Simulation summary

Mn_3 on clean RuO2(110), lowest in energy among the flat-lying isomers | DFT-PBEsol (remark: the slab's magnetism may be an artefact) | minimum Mn–Mn distance within the cluster 2.49 Å | shortest bond length to surface O 1.84 Å | Σq_Bader over the cluster atoms 2.54 e | cluster net spin magnetic moment from Hirshfeld analysis 3.2 μ_B | E_adh (vs. isolated cluster at its as-adsorbed geometry, positive if bound) 9.86 eV
a 5-atom Mn cluster on α-cristobalite SiO2(101) with 4.9 F per nm², lowest heaped or upright form | r²SCAN+rVV10 | minimum Mn–Mn distance within the cluster 2.55 Å | shortest bond length to surface F 2.05 Å | Σq_Bader over the cluster atoms 1.22 e | cluster net spin magnetic moment from Hirshfeld analysis 5.2 μ_B | E_adh (vs. isolated cluster at its as-adsorbed geometry, positive if bound) 1.40 eV
6-atom manganese cluster supported on monolayer PtSe2 in the 1T phase, most stable three-dimensional or standing geometry | r²SCAN+rVV10 | minimum Mn–Mn distance within the cluster 2.57 Å | shortest bond length to surface Se 2.47 Å | Σq_Bader over the cluster atoms 3.06 e | cluster net spin magnetic moment from Hirshfeld analysis 0.7 μ_B | E_adh (vs. isolated cluster at its as-adsorbed geometry, positive if bound) 6.78 eV
Mn_6 on F-terminated TiN(111), F filling every site of the next N layer, most stable three-dimensional or standing geometry | r²SCAN+rVV10 (remark: an idealized termination) | minimum Mn–Mn distance within the cluster 2.59 Å | shortest bond length to surface F 2.09 Å | Σq_Bader over the cluster atoms 0.99 e | cluster net spin magnetic moment from Hirshfeld analysis 1.2 μ_B | E_adh (vs. isolated cluster at its as-adsorbed geometry, positive if bound) 1.75 eV